Simulation summary

Within PBEsol, TaNbSb₂ (P1) (P1 order) is found to have an energy relative to the Pc order of 0.079 meV/atom.
Within PBEsol+D3(BJ), MgZn₃O₄ (Cm) (remark: doubtful: it includes the strain energy of another functional's geometry) is found to have an energy relative to the Pc order of -0.445 meV/atom.